compound & space group & method & remark & formation energy per atom [eV atom⁻¹] \\
\hline
TiMo2Si2C5 & P3m1 & revTPSS & doubtful: it includes the strain energy of another functional's geometry & 0.1 \\